1. Cr2S4Zr(001) surface (No. 12), 5.4 Å thin film: DFT-HSE06 (remark: doubtful) E_vac − E_F 4.87 eV
2. AuIn, (001) slab, roughly 13 Å in thickness, outermost In sites occupied by Sn: DFT-r2SCAN E_vac − E_F 4.51 eV
3. Al4NiRh5(110) surface (No. 123), 4.2 Å thin film: DFT-r2SCAN E_surf 2.16 J/m²
4. L12 AgPt3(311) surface, 5.9 Å thin film: SOGGA calculated bandgap energy 0.00 eV
5. Ag2CaCu9 (No. 12), neutral Cu vacancy defect (site 3 of 3), supercell size: 36 atoms, reference: pure elements: MACE-MPA-0 (machine-learned potential) E_form 0.94 eV
6. CrCu7 (Fm-3m), neutral Cu-on-Cr antisite, 32-atom cell: DFT-r2SCAN avg. 1NN radial relaxation around the defect (+ outward, − inward) -0.030 Å, largest displacement of a host atom 0.030 Å
7. CN3Nb3Zr(11-20) surface (No. 156), 6.1 Å thin film: DFT-r2SCAN E_vac − E_F 3.86 eV
8. Ni5PdSnSr2 (No. 8): optB86b-vdW (remark: doubtful: it includes the strain energy of another functional's geometry) heat of formation -0.15 eV/atom
9. GaAl2P2As (Cm), neutral Cu interstitial, 36-atom cell, from the pure elements: SevenNet-l3i5 (machine-learned potential) E_form 0.92 eV
10. Ru2SiV (No. 131): MS2 (remark: doubtful: it includes the strain energy of another functional's geometry) heat of formation -0.54 eV/atom
11. Br4CdNa2 (No. 65), neutral Br vacancy defect (4-fold site), supercell size: 28 atoms, reference: pure elements: DFT-PBEsol E_form 3.30 eV
12. Mg3Ni4Sc (No. 123), neutral Ni vacancy defect (next to 8 Mg and 6 Ni), supercell size: 32 atoms, reference: pure elements: DFT (LDA) (remark: doubtful: it includes the strain energy of another functional's geometry) E_form 0.47 eV
13. N2ScY (No. 166): DFT-PBEsol volume 12.7 Å3/atom
14. Ag4Al3GaS8 (No. 5): DFT-r2SCAN volume 21.2 Å3/atom
15. Ta3W2Al6 (Cmmm): PET-OMAD-S (machine-learned potential) largest normal-mode wavenumber at the simulation cell's Brillouin-zone center 408.2 cm-1
16. F6OsRb2 (No. 225): DFT-r2SCAN spin polarization near the Fermi level -100 %, maximum local spin moment 1.183 μ_B
17. Cl5Cs2Tl (No. 107), neutral Cs vacancy defect, supercell size: 32 atoms, reference: pure elements: BEEF-vdW (remark: doubtful: it includes the strain energy of another functional's geometry) E_form 5.56 eV
18. As2BaPt2 (No. 139): DFT-PBEsol electronic DOS in a window of about ±0.4 eV centered on the Fermi energy 0.457 states/eV per atom
19. B6Y (No. 221), In atom occupying an Y lattice site, 1-in-8 replacement: DFT-r2SCAN lattice parameter a 4.107 Å, average bond length at the dopant site (24 nearest neighbors) 3.033 Å, lattice volume change on a per-atom basis 1.310 %
20. Ba3In2As4 (C2/m): SevenNet-0 (machine-learned potential) volume 32.3 Å3/atom
21. La6BiSb3Te2 (P-1), Y substituting for La (next to 1 Bi, 3 Sb and 2 Te), 1 in 18: WC electronic DOS in a window of about ±0.4 eV centered on the Fermi energy 0.390 states/eV per atom
22. TiV2Mn (Immm), (100) surface, 7.3 Å film: DFT-r2SCAN (remark: doubtful) E_surf 2.12 J/m²
23. AlMn6V5 (No. 71), neutral Mn vacancy defect (next to 2 Al, 6 Mn and 6 V), supercell of 24 atoms: DFT-PBEsol electronic DOS in a window of about ±0.4 eV centered on the Fermi energy 0.746 states/eV per atom, spin polarization near the Fermi level -22.71 %, total magnetic moment per cell 3.525 μ_B, maximum local spin moment 0.814 μ_B
24. Cs2S2Zn (No. 72), Ba atom occupying a Cs lattice site, 1-in-12 replacement: r2SCAN+D4 (remark: doubtful: the run may have ended in a false, metastable or unconverged electronic or spin state) total magnetic moment per cell 0.000 μ_B, maximum local spin moment 0.000 μ_B
25. FeLaMnSi2 (No. 119), neutral Fe-on-Si antisite defect, supercell of 25 atoms: DFT-r2SCAN avg. 1NN radial relaxation around the defect (+ outward, − inward) -0.036 Å, largest displacement of a host atom 0.079 Å
26. CaPd4Sb3Sr2 (No. 115): DFT-r2SCAN lattice parameter a 4.635 Å, c-axis lattice parameter 11.13 Å
27. AuGa2Pd2 (No. 127), Zn atom occupying an Au lattice site, 1-in-6 replacement: DFT-r2SCAN lattice parameter a 7.149 Å, c-axis lattice parameter 2.999 Å, average bond length at the dopant site (14 nearest neighbors) 2.943 Å, lattice volume change on a per-atom basis -0.294 %
28. BeO(110) surface (No. 216), 13.4 Å thin film: DFT-PBEsol EA 1.41 eV; vs measured: BeO (P63mc): electron affinity = 1.5 eV
29. Co12TaTiW2 (No. 38), Zr atom occupying a W lattice site (site 1 of 2), 1-in-4 replacement: DFT-HSE06 electronic DOS in a window of about ±0.4 eV centered on the Fermi energy 0.378 states/eV per atom
30. Y2Fe3Si (P63/mmc), (10-10) surface, 13.2 Å film: HISS calculated bandgap energy 0.00 eV
31. CdSe(101) surface (No. 136), 11.2 Å thin film: HISS EA 4.06 eV; vs measured: CdSe (wurtzite, P63mc): electron affinity = 4.95 eV (300 K)
32. AlGa4In3Sb8 (No. 8), neutral Ga vacancy defect (site 4 of 4), supercell of 48 atoms: DFT-PBEsol (remark: doubtful: the moment doesn't fit the electron count, so bands are partly filled on this k-mesh) total magnetic moment per cell 0.553 μ_B, maximum local spin moment 0.061 μ_B